DFT results

Q: What does GGA-PBEsol give for a-Ti5Si3 (amorphized by a melt-quench cycle) (remark: a learned potential made the glass)?
A: The Si-to-closest-Si separation (typ.) is 2.52 Å, the characteristic distance from Si to its nearest Ti neighbour is 2.51 Å and the Ti-to-closest-Ti separation (typ.) is 2.73 Å.